formula; space group; system; theory; remark; result
B-tantalum(V) oxide; -; Al(i) defect; r²SCAN with HSE06 band edges; further charges may be stable; "number of unpaired electrons (q = +3) 0.00; number of unpaired electrons (q = +2) 1"
Ca2Mg2GeSi; P4mm; Ni(Mg) defect; r²SCAN with HSE06 band edges; -; "number of unpaired electrons (q = 0) 2; number of unpaired electrons (q = -1) 1; number of unpaired electrons (q = -2) 0.00"